Calculated properties

With r²SCAN+rVV10, we obtain for the cubic AlSb(110)/orthorhombic ZrO2(110) interface a work of separation of 1.24 J/m², a shortest distance across of 1.73 Å and an interface dipole of 1.98 eV.

Calculations on a crystalline Ti3MoC4/a-HfO2 gate stack, with 2 interfacial O atoms per nm² with r2SCAN (remark: a learned potential made the glass) yield a work function of the parted electrode of 5.335 eV and a unrelaxed work of separation of 3.228 J/m².

Calculations on the cubic LaAlO3(110)/monoclinic Y2GeO5(20-1) interface with r²SCAN+rVV10 yield a work of separation of 1.71 J/m², a shortest distance across of 1.84 Å and an interface dipole of -0.29 eV.

With r²SCAN+rVV10, we obtain for the tetragonal Ni3P(110)/cubic BeS(110) interface a shortest distance across of 2.23 Å and an interface dipole of 0.03 eV.